DFT results

r²SCAN gives the (010) surface of Ni3AgSn2Sb (space group Cm) (8.2 Å film) a mean distance to the closest neighbouring atom of 2.527 Å, a height difference between the highest and lowest nuclei in the film of 6.674 Å and a closest atom–atom distance of 2.443 Å.
PBEsol gives a thin (100)-oriented layer of BaSr8Ca4 (film thickness ~7 Å, plane indexed on the ordered lattice, Li replacing the outermost Ca atoms) a mean distance to the closest neighbouring atom of 3.820 Å, a vertical height h between the lowest and highest atoms of 6.020 Å and a substituent–host NN distance in the slab of 3.553 Å.
r²SCAN gives the (100) surface of Ga5PSb4 (space group Imm2) (6.3 Å film) a mean distance to the closest neighbouring atom of 2.531 Å, a height difference between the highest and lowest nuclei in the film of 4.930 Å and a closest atom–atom distance of 2.327 Å.
PBEsol gives a thin (001)-oriented layer of Pd6NiAl2 (thickness ≈ 12 Å, indexed as {110} in the underlying tetragonal cell, Ga substituted for the outermost Al) a mean distance to the closest neighbouring atom of 2.525 Å, a vertical height h between the lowest and highest atoms of 10.01 Å and a substituent–host NN distance in the slab of 2.531 Å.
r²SCAN gives the (110) surface of VTaNbC3 (space group I4mm) (4.4 Å film) a mean distance to the closest neighbouring atom of 2.079 Å, a height difference between the highest and lowest nuclei in the film of 2.232 Å and a closest atom–atom distance of 2.013 Å.
r²SCAN predicts that a (001) slab of cubic Al12Si (space group Im-3) (thickness t = 7.6 Å) has a mean distance to the closest neighbouring atom of 2.689 Å, a height difference between the highest and lowest nuclei in the film of 6.355 Å and a closest atom–atom distance of 2.570 Å.
PBEsol gives a thin (100)-oriented layer of HfTa2Al2 (film thickness ~11 Å, plane indexed on the ordered lattice, In replacing the outermost Al atoms) a mean distance to the closest neighbouring atom of 2.688 Å, a vertical height h between the lowest and highest atoms of 9.760 Å and a substituent–host NN distance in the slab of 2.796 Å.
r²SCAN predicts that a (010) slab of monoclinic Hf2CuGe2 (space group C2/m) (thickness t = 3.8 Å) has a mean distance to the closest neighbouring atom of 2.552 Å, a height difference between the highest and lowest nuclei in the film of 2.568 Å and a closest atom–atom distance of 2.454 Å.
r²SCAN predicts that a (110) slab of tetragonal RuPtNi2Al4 (space group P4mm) (thickness t = 4.2 Å) has a mean distance to the closest neighbouring atom of 2.472 Å, a height difference between the highest and lowest nuclei in the film of 2.234 Å and a closest atom–atom distance of 2.417 Å.
r2SCAN+D3(BJ) predicts that a sheet of KOsOCl4 (space group C2/m) (1 layer) has a mean distance to the closest neighbouring atom of 2.319 Å, a vertical height h between the lowest and highest atoms of 3.328 Å, an a of 3.678 Å and a unit-cell parameter b of 7.236 Å.
PBEsol predicts that a (001) slab of tetragonal Au5Sn4 (space group I4/m) (thickness t = 6.1 Å) has a mean distance to the closest neighbouring atom of 2.683 Å, a height difference between the highest and lowest nuclei in the film of 4.857 Å and a closest atom–atom distance of 2.619 Å.
r²SCAN predicts that a (11-20) slab of hexagonal CaZnGe (space group P63/mmc) (thickness t = 8.5 Å) has a mean distance to the closest neighbouring atom of 2.615 Å, a height difference between the highest and lowest nuclei in the film of 6.570 Å and a closest atom–atom distance of 2.360 Å.
r2SCAN+rVV10 predicts that a 2D form of rhombohedral CoI3 (space group R-3) (2L) has a mean distance to the closest neighbouring atom of 2.591 Å, a vertical height h between the lowest and highest atoms of 9.458 Å and an average interlayer distance d of 6.518 Å.
r²SCAN gives a (100) slab of tetragonal SrCa2Ga2 (space group I4/mmm) (thickness t = 7.3 Å) a mean distance to the closest neighbouring atom of 2.877 Å, a height difference between the highest and lowest nuclei in the film of 5.675 Å and a closest atom–atom distance of 2.334 Å.
HSE06+D3 predicts that a 2D form of hexagonal zirconium diselenide (ZrSe2) (space group P-6m2) (1 ML) has a mean distance to the closest neighbouring atom of 2.704 Å, a vertical height h between the lowest and highest atoms of 3.337 Å and an a of 3.686 Å.
r²SCAN gives a (11-20) slab of trigonal ordered Hf1.5Zr0.5BiP (space group P3m1) (thickness t = 5.7 Å) a mean distance to the closest neighbouring atom of 2.582 Å, a height difference between the highest and lowest nuclei in the film of 4.769 Å and a closest atom–atom distance of 2.426 Å.
r²SCAN gives a (110) slab of tetragonal Hf2TaIr (space group P4/mmm) (thickness t = 4.6 Å) a mean distance to the closest neighbouring atom of 2.688 Å, a height difference between the highest and lowest nuclei in the film of 2.495 Å and a closest atom–atom distance of 2.661 Å.
PBEsol predicts that the (11-20) surface of MnMoP2 (space group P63/mmc) (8.0 Å film) (remark: doubtful) has a mean distance to the closest neighbouring atom of 2.235 Å, a height difference between the highest and lowest nuclei in the film of 6.683 Å and a closest atom–atom distance of 2.110 Å.
r2SCAN+D3(BJ) gives a 2D form of monoclinic BiSbSeTe2 (space group Cm) (2L) a mean distance to the closest neighbouring atom of 2.959 Å, a vertical height h between the lowest and highest atoms of 17.57 Å and an average interlayer distance d of 10.19 Å.
r²SCAN gives a (110) slab of tetragonal hafnium monosulfide (HfS) (space group I41md) (thickness t = 11.9 Å) a mean distance to the closest neighbouring atom of 2.557 Å, a height difference between the highest and lowest nuclei in the film of 11.09 Å and a closest atom–atom distance of 2.473 Å.
r²SCAN predicts that a (10-11) slab of rhombohedral Co2Pd3 (space group R-3m) (thickness t = 6.9 Å) has a mean distance to the closest neighbouring atom of 2.464 Å, a height difference between the highest and lowest nuclei in the film of 6.569 Å and a closest atom–atom distance of 2.287 Å.
r²SCAN predicts that a (11-20) slab of rhombohedral CoNiAl6 (space group R3m) (thickness t = 5.5 Å) has a mean distance to the closest neighbouring atom of 2.562 Å, a height difference between the highest and lowest nuclei in the film of 4.238 Å and a closest atom–atom distance of 2.325 Å.
PBEsol gives a thin (010)-oriented layer of Ni3AsS (film thickness ~13 Å, plane indexed on the ordered lattice, Te replacing the outermost S atoms) a mean distance to the closest neighbouring atom of 2.263 Å, a vertical height h between the lowest and highest atoms of 12.02 Å and a substituent–host NN distance in the slab of 2.494 Å.
r²SCAN gives a (100) slab of orthorhombic CoPt2Cu4 (space group Immm) (thickness t = 4.0 Å) a mean distance to the closest neighbouring atom of 2.477 Å, a height difference between the highest and lowest nuclei in the film of 2.613 Å and a closest atom–atom distance of 2.181 Å.
r²SCAN gives the (010) surface of Pb6Se5 (space group C2/m) (6.3 Å film) a mean distance to the closest neighbouring atom of 2.984 Å, a height difference between the highest and lowest nuclei in the film of 4.200 Å and a closest atom–atom distance of 2.945 Å.
r²SCAN gives the (100) surface of BaZnIn3 (space group I4mm) (9.4 Å film) a mean distance to the closest neighbouring atom of 2.944 Å, a height difference between the highest and lowest nuclei in the film of 7.502 Å and a closest atom–atom distance of 2.735 Å.
PBEsol predicts that a (100) slab of orthorhombic CoNi3 (space group Imm2) (thickness t = 4.9 Å) has a mean distance to the closest neighbouring atom of 2.368 Å, a height difference between the highest and lowest nuclei in the film of 3.498 Å and a closest atom–atom distance of 2.325 Å.
r²SCAN gives a (10-10) slab of hexagonal MgCuSb (space group P63mc) (thickness t = 11.2 Å) a mean distance to the closest neighbouring atom of 2.613 Å, a height difference between the highest and lowest nuclei in the film of 10.30 Å and a closest atom–atom distance of 2.494 Å.
r²SCAN predicts that a (111) slab of cubic Cu2P (space group Fm-3m) (thickness t = 6.2 Å) has a mean distance to the closest neighbouring atom of 2.284 Å, a height difference between the highest and lowest nuclei in the film of 3.909 Å and a closest atom–atom distance of 2.236 Å.
HSE06 predicts that a (010) slab of orthorhombic Lu2S2Te (space group Immm) (thickness t = 10.4 Å) has a mean distance to the closest neighbouring atom of 2.680 Å, a height difference between the highest and lowest nuclei in the film of 8.930 Å and a closest atom–atom distance of 2.560 Å.
r²SCAN predicts that the (110) surface of CrFeSb4 (space group P2/m) (8.3 Å film) has a mean distance to the closest neighbouring atom of 2.610 Å, a height difference between the highest and lowest nuclei in the film of 7.059 Å and a closest atom–atom distance of 2.567 Å.
HSE06 gives a (010) slab of orthorhombic BaAu2GeTe4 (space group I222) (thickness t = 4.0 Å) a mean distance to the closest neighbouring atom of 2.719 Å, a height difference between the highest and lowest nuclei in the film of 2.961 Å and a closest atom–atom distance of 2.597 Å.